{"compound": "hydroxylated α-quartz SiO2(0001) (9.7 geminal OH/nm²)", "system": "surface O atom (bonded to H, and to C of the adsorbate; accepting an H bond from O, donating an H bond to O; 0.7 Å above the adsorbate-free surface's top heavy atom) beside reacted CF2 (turned into CHF2O (with OH from the slab, on Si)), adsorbate coverage of 0.70 per nm²", "method": "r²SCAN on r²SCAN+rVV10 geometries", "remark": "other products may be lower", "Bader charge of O (ground state) [e]": -1.26, "Bader charge of O (with the core hole, counting its charge) [e]": -0.74}
{"compound": "amorphous oxide with a metal composition of In:Ga:Zn = 1:3:2", "system": "Ga atom (neighbours O at 1.83, 1.84 and 1.89 Å; nearest metal Ga at 2.92 Å; 1.68 Å from the defect) with the most spin in its sphere at an O vacancy (charge +1; the missing O was bonded to 2 Ga and 1 Zn; nearest metals Ga at 1.7 Å, Ga at 1.7 Å, Zn at 2.6 Å, Ga at 3.3 Å and Zn at 3.5 Å)", "method": "r2SCAN meta-GGA", "remark": "not checked against measurements; a learned potential made the glass; this method's Ga and In couplings were 30 to 70% too small in two measured radicals; the isotropic part lacks core polarization; this form is never the stable one in HSE06", "isotropic ⁶⁹Ga hyperfine coupling [MHz]": 2008, "principal ⁶⁹Ga hyperfine value (smallest in size) [MHz]": 1932, "principal ⁶⁹Ga hyperfine value (middle in size) [MHz]": 1935, "principal ⁶⁹Ga hyperfine value (largest in size) [MHz]": 2158}
{"compound": "C2H5 on Mo(321)", "method": "rev-vdW-DF2", "remark": "this method missed its lab check", "formation energy (against CH4(g) and H2(g)) [eV]": 0.19}
{"compound": "H/Si(100)-(2×1) at one H per dimer atom", "system": "reaction HfCp2Cl2 → Hf(C5H5)2Cl* + Cl* (opening one of the surface's Si-Si bonds; HfCp2Cl2 = dichlorobis(cyclopentadienyl)hafnium), in-plane cell area 1.18 nm², pressure of the gas 10 Pa", "method": "transition-state theory on rev-vdW-DF2//r²SCAN+rVV10", "remark": "this method missed its lab check on sticking probabilities; a lower path may exist; the saddle may be that of another motion; with estimated vibrations", "log10 of the rate constant of the reaction from the adsorbed state in s⁻¹ (250 °C)": -7.9}